When HgZn₂S₃ (Imm2) is calculated with HSE06, the volume is 22 Å³/atom.